DFT results

ωB97X-D3(BJ) gives the reactant complex of the gas-phase oxidative addition W(CO)5 + N2H4 → W(NH2)2(CO)5 (singlet) a N···N separation for the bond broken by the reaction of 1.43 Å, a Mayer bond order of the N-N bond cleaved in the reaction of 1.06, a W···N separation for the shorter bond made in the reaction of 2.33 Å, a Mayer bond order of the shorter W-N bond formed in the reaction of 0.40, a W–N distance for the longer bond formed in the reaction of 3.20 Å and a Mayer bond order of the longer W-N bond formed in the reaction of 0.00.

r2SCAN+rVV10 gives Ta adatom on a free-standing 1H-WSe₂ monolayer with a V_Se2 column vacancy (top and bottom Se of the same column missing) (at its adsorption site) (remark: this method missed its lab check) a distance of the atom from the monolayer mid-plane of 1.76 Å.

r²SCAN gives dissolved Cu in Ta (space group P42/mnm) (remark: this method missed its lab check) an equilibrium activation enthalpy of interstitial diffusion, with its most stable site as the zero of energy of 3.10 eV.

ωB97X-D3(BJ) gives gaseous W(C2Me2)(CO)4⁻ (doublet, anion of: (2-butyne)tetracarbonyltungsten) a zero-point vibrational energy of 3.197 eV.

r²SCAN gives an O atom (bonded to 1 Ga and 3 Zn; 2.98 Å from the defect) at an O vacancy (charge 0; the missing O was bonded to 2 Ga and 1 Zn; nearest metals Ga at 1.4 Å, Ga at 1.6 Å, Zn at 1.7 Å, Zn at 3.3 Å and Zn at 3.4 Å) in amorphous Ga-Zn oxide (Ga:Zn = 1:5) (remark: such values missed their lab check; a learned potential made the glass; the sign means little, as η is near 1) an electric quadrupole coupling constant C_Q of the O-17 nucleus of -1.94 MHz and an asymmetry parameter η of the electric field gradient tensor of 0.97.

ωB97M-V/SMD//B3LYP-D4 with no outer waters gives [Cu(SO₄)(OH)(H₂O)₃]⁻(aq) (square pyramidal, doublet, ligand bound by 1 sulfuryl O; ligand, in any protonation state: sulfate) a Wiberg bond order from Cu to the ligand's sulfuryl O of 0.20, a Wiberg bond order of the Cu–hydroxide bond of 0.35, a WBI_min(Cu–OH2) of 0.06 and a largest Wiberg index between copper and any aqua ligand of 0.16.

ωB97M-V//ωB97X-D3(BJ) predicts that the I-loss channel forming AsO⁻ in DEA to gaseous AsOI (remark: not checked against measurements) has a 0 K thermochemical limit for the reaction of 0.77 eV.

ωB97M-V//PBE0-D3(BJ) gives the gas-phase reaction SnH3(NHtBu) → SnH3(NH2) + Me2C=CH2 (remark: not checked against measurements) an enthalpy change of the reaction at 298 K of 62.5 kJ/mol, a Gibbs free energy of reaction at 298 K and 1 bar of 9 kJ/mol, a Gibbs free energy of reaction at 500 K and 1 bar of -28 kJ/mol and a Gibbs free energy of reaction at 700 K and 1 bar of -64 kJ/mol.

optB88-vdW//r2SCAN+rVV10 gives the reaction O-H* + MoO2Cl2 → O-MoO2Cl* + HCl on 4H-SiC(0001) with 1 ML of OH (one atop each surface Si) (0.98 nm² periodic slab model) (remark: r2SCAN+rVV10 missed its lab check on barriers; a higher saddle may lie on the way; a lower path may exist; on the hexagonally stacked one of this polytype's two terraces) an ETS − EIS, with the adsorbed state as initial state (IS) of 0.74 eV and a transition-state energy relative to the separated reactants of 0.26 eV.

HSE06 on r2SCAN geometries gives an O atom (bonded to 4 In; 3.37 Å from the defect) at interstitial H (charge +1; as a hydroxyl; nearest metals In at 2.6 Å, In at 2.7 Å, In at 2.8 Å, In at 2.9 Å and In at 3.0 Å) in amorphous In-Ga oxide (In:Ga = 3:1) (remark: such values missed their lab check; a learned potential made the glass; includes a lasting rearrangement of the glass) an electric quadrupole coupling constant C_Q of the O-17 nucleus of -1.96 MHz.

r2SCAN-D4//PBE0-D3(BJ) predicts that the gas-phase reaction AsCl2I → AsCl2 + I has a bond strength as the dissociation enthalpy at T = 298 K of 188.0 kJ/mol.

rev-vdW-DF2 gives atomic H adsorbed on Co/Si-terminated CoSi(100) precovered with 3.8 CO per nm² (periodic surface cell of 1.56 square nanometres) (remark: this method missed its lab check on clean surfaces) a ΔEf (vs. H₂(g)) of -0.19 eV.

PBEsol + Landauer transport predicts that the D022 Al3Ti(112) / 4 atomic planes of hcp Ru(0001) / D022 Al3Ti(112) junction (films in order from the bottom, supercell of 3/13/3 surface cells, strained ≤ 2.6% to match, close-packed rows of each film at 19° then 19° to those of the film below, lower and upper leads as twin variants) (remark: the same calculation in r2SCAN missed its lab check on sharp joins of pure metals; an idealized interface) has a specific resistance of 2.75 fΩ m², a mean electron reflectance of 58.4 % and a ballistic Landauer conductance per unit area of 0.2128 ×10¹⁵ S/m².

r²SCAN gives a random substitutional Al₀.₉₁₇Si₀.₀₈₃ alloy with the fcc structure an a of 3.978 Å, a mean Al-Al bond distance of 2.816 Å, an average Al-Si bond length, d_avg of 2.797 Å and a mean Si-Si bond distance of 2.830 Å.

r2SCAN+rVV10//rev-vdW-DF2 gives the reaction Sc(CH3C(O)CHC(CH2)O)* → Sc* + CH3C(O)CHC(CH2)O* on Al/Sc-terminated Al3Sc(111) (remark: this method puts whole depositions too far uphill) an energy change of the surface reaction, each species adsorbed on its own of 1.31 eV.

LC-ωPBE-D3(BJ)/SMD//B3LYP-D4 with no outer waters and a literature proton hydration energy gives the aqueous half-reaction [RuF3(H2O)3]⁺ + e⁻ ⇌ [RuF3(H2O)3] (remark: the same calculation in ωB97M-V/SMD missed its lab check; the method's mean absolute error on like measurements is 0.44 V) a standard redox potential (vs. SHE) of 1.13 V.